Calculated properties

compound, system, method, remark, isotropic ⁷⁵As hyperfine coupling a [MHz], axial ⁷⁵As hyperfine coupling b (A∥ = a + 2b) [MHz]
GaAs, "N_As-Ga_As complex, charge +1, spin 1/2, about C1 symmetry, nucleus: As with 4 Ga at 2.44 to 2.47 Å, 4.16 Å from the atom with the most spin", PBEsol on HSE06 geometries, the isotropic part lacks core polarization; in a test radical the isotropic part was over 25% off the all-electron value, 15.9, 17.2